First-principles data

ωB97M-V//r²SCAN+rVV10 gives the reaction O-H* + Si(nPr)Cl3 → O-Si(nPr)Cl2* + HCl (Si(nPr)Cl3 = trichloro(propyl)silane) on amorphous SiO$_{2}$ surface with an OH density of 4.1 nm⁻² (A = 1.45 nm² per cell) (remark: r2SCAN+rVV10 missed its lab check on barriers; one patch of a glass that a learned potential made; the slab has a lower form) a reaction barrier from the adsorbed state of 1.34 eV and a TS energy relative to separated reactants of 0.45 eV.